crystal	system	theory	remark	depth of the projectile (at 0.5 fs) [Å]	depth of the projectile (at 4.1 fs) [Å]	depth of the projectile (at 7.8 fs) [Å]	depth of the projectile (at 11.4 fs) [Å]	depth of the projectile (at 15 fs) [Å]	depth of the projectile (at 18.6 fs) [Å]
rearranged form of amorphous Si3N4 with NH2 and NH	one impact of a neutral 25 eV O atom, incident along the normal, on a line that passes 1.12 Å from N 4.2 Å below the top and 0.41 Å from Si 5.2 Å below the top, slab at 0 K, depths below the host's highest atom, negative above it	r2SCAN molecular dynamics	one trajectory, not a mean; a learned potential made the glass	-0.89	-0.26	0.37	1.00	1.63	2.26